Computed values

We ran DFT-PBE on a (110)-oriented NbTiGe₄ surface [F222] (film 4.4 angstroms in thickness) and found that its work function is 4.42 eV.

We ran HSE06+D3(BJ) on a (101̄1)-oriented t-tellurium surface (film 14.8 angstroms in thickness) and found that its work function is 4.76 eV. In the lab, Te (P3121) shows a work function of 4.73 eV (thermal work function).

When a (100)-oriented PtBaSi₃ surface [I4mm] (film 8.8 angstroms in thickness) is calculated with DFT-PBEsol, the work function is 3.69 eV.

When the (10-10) surface of LaPd2In [P63/mmc] (4.0 Å film) is calculated with DFT (r2SCAN), the work function is 3.15 eV.

When a (101̄0)-oriented iron palladium surface [P6₃/mmc] (film 7.0 angstroms in thickness) is calculated with DFT-PBEsol, the work function is 5.00 eV.

When a (112̄0)-oriented Hg₂MgLi₄Ge surface [R3m] (film 9.1 angstroms in thickness) is calculated with DFT-PBEsol, the work function is 3.66 eV.

When a (100)-oriented InNi₂Sb surface [Pmn2₁] (film 5.7 angstroms in thickness) is calculated with DFT-PBEsol, the work function is 4.60 eV.

We ran DFT-PBE on a (100)-oriented epsilon-dititanium nitride surface (film 19.8 angstroms in thickness) and found that its work function is 3.27 eV.

When a (112̄0)-oriented indium surface [R3̄m] (film 9.0 angstroms in thickness) is calculated with WC, the work function is 3.71 eV. When In (tetragonal, In type, I4/mmm) is measured, the work function is 4.08 eV.

When the (001) surface of NiS [Fm-3m] (18.6 Å film) is calculated with DFT-PBEsol, the work function is 5.19 eV.

We ran DFT (LDA) on the (11-20) surface of MgNiO2 [R-3m] (7.5 Å film) and found that its work function is 4.20 eV.

We ran DFT-PBEsol on a (100)-oriented PdPtGeSi surface [Pmn2₁] (film 5.4 angstroms in thickness) and found that its work function is 4.70 eV.

When the (10-10) surface of PdNi [P-3m1] (6.9 Å film) is calculated with DFT-PBEsol, the work function is 5.19 eV.

We ran DFT-PBE on a (100) film of WRuO4 (about 10 Å thick ({110} on the underlying tetragonal axes), with S for the outermost O) and found that its work function is 4.85 eV.

We ran DFT (LDA) on the (110) surface of Ti2CuAl [Pmmm] (6.9 Å film) and found that its work function is 4.50 eV.

We ran PW91 on a phosphorus dopant on a tellurium site in a sheet of platinum ditelluride (x_P = 12.5%) (remark: doubtful) and found that its work function is 4.56 eV.

When a (001)-oriented FeSi-type ruthenium monosilicide surface [P2₁3] (film 4.7 angstroms in thickness) is calculated with DFT (LDA), the work function is 4.89 eV.

When the (11-20) surface of WC-type CrC [P-6m2] (5.3 Å film) is calculated with optB88-vdW (remark: doubtful), the work function is 4.33 eV.

When a 2D form of GaTlSeTe [P6₃mc] (1 monolayer) is calculated with r2SCAN+rVV10, the work function is 4.99 eV.

We ran DFT-PBE on the (010) surface of TiTaAl4 [Amm2] (5.9 Å film) and found that its work function is 4.28 eV.

When a thin (100)-oriented layer of SnAg₃ (approximately 7 Å thick, with Pd on the outermost Ag sites) is calculated with DFT (LDA), the work function is 4.88 eV.

When a (110)-oriented surface of tetrataenite (FeNi) (film 3.5 angstroms in thickness) is calculated with DFT-PBEsol, the work function is 4.72 eV.

When the (100) surface of Nb2AsP [Imm2] (10.1 Å film) is calculated with DFT-PBE, the work function is 4.55 eV.

We ran DFT (LDA) on the (11-20) surface of BaSi2 [P6/mmm] (8.2 Å film) and found that its work function is 3.39 eV.

We ran DFT-PBEsol on a (010)-oriented VHfO₄ surface [Cmmm] (film 6.6 angstroms in thickness) and found that its work function is 5.03 eV.

When the (010) surface of Al3NPAs [Imm2] (5.5 Å film) is calculated with DFT-PBEsol, the work function is 4.75 eV.

We ran DFT-PBEsol on a (100)-oriented NiCo₂Fe₃ surface [Cmmm] (film 7.6 angstroms in thickness) and found that its work function is 4.89 eV.

We ran DFT-PBE on a (101̄0)-oriented Ti₃CN₂ surface [P3̄m1] (film 5.2 angstroms in thickness) and found that its work function is 3.82 eV.

We ran r2SCAN+D3(BJ) on a 2D form of InSbSe₃ [C2/m] (1 monolayer) and found that its work function is 5.53 eV.

When the (10-11) surface of α-Zr [P63/mmc] (4.9 Å film) is calculated with DFT (r2SCAN) (remark: doubtful: the cells may differ in a second way, such as a distortion that only some of them made, so their differences needn't come from the stated change), the work function is 3.86 eV. In experiments on Zr (P63/mmc), the work function is 4 eV.

We ran WC on a (101̄0)-oriented hexagonal sodium antimonide surface (film 13.9 angstroms in thickness) and found that its work function is 3.17 eV.

When the (110) surface of SnGeTe2 [P4/mmm] (15.3 Å film) is calculated with WC, the work function is 4.05 eV.